When MgCd2S3 (space group P3m1) (-1% biaxial strain in the (0001) plane) is calculated with optB88-vdW, the calculated band gap is 1.4 eV.
When tetragonal Mg2CdZnO4 (space group P-4m2) (P = 6 GPa) is calculated with evGW0@r2SCAN, the calculated band gap is 3.6 eV.